KPtB in P-6m2 | r2SCAN meta-GGA | mean atomic volume: 19.8 A^3/atom